First-principles data

## a free-standing (0001) film of 3 cation layers cut from wurtzite (P63mc) ZnO, 2×2 cell, with 2 × (OH⁻ added on the positive face and H⁺ added on the negative face) per 36 Å² cell
r2SCAN+rVV10 results
remark: not checked against measurements
tensile surface stress along the 6.46 Å in-plane lattice vector (compression negative): 0.82 N/m
surface stress component perpendicular to the 6.46 Å axis (positive in tension): 0.85 N/m
magnitude of the surface shear stress along the 6.46 Å cell edge: 0.09 N/m